Computed values

r2SCAN+rVV10 run on scheelite-type CaZnF₄ (001) with a tetragonal hafnium oxide (001) overlayer finished: work of separation = 1.98 J m⁻², shortest interatomic distance across the interface = 2.06 Å, interface dipole = -0.07 eV